With r²SCAN, we obtain for FeCo2Ir2 (#166) a magnetization μ_0M (r2SCAN) of 0.19 T. With an optimally tuned hybrid with spin-orbit coupling, we obtain for ScHfTi2N5 (Cm) a computed band gap of 1.42 eV. Calculations on Li2MgHgAs2 (#115) with HSE yield a computed smallest valence-to-conduction band separation at the same k-point of 0.75 eV. With r²SCAN, we obtain for Na4BaI5 (#129) a volume per atom of 36.7 Å³/atom. With GGA-PBE, we obtain for Co2Zn (#227) a ρ of 8.12 g/cm3, an atomization energy per atom of 3.57 eV atom⁻¹ and a density of states at the Fermi level of 1.06 per eV per atom. With r²SCAN+U, we obtain for CuMn2F6 (#1) a volume per atom of 12.7 Å³/atom. Calculations on Co2OCl2 (#164) with r²SCAN+rVV10 yield a ρ of 4.45 g/cm3, an energy above the convex hull of competing phases of 161 meV/atom and an atomization energy per atom of 4.07 eV atom⁻¹. Calculations on Rb2OsCl6 (#139) with r²SCAN+rVV10 yield a maximum atomic magnetic moment μ_max of 1.18 Bohr magnetons, a magnetization of 0.00 T and a lowest energy among non-FM spin configurations, referenced to FM of -20 meV per magnetic atom.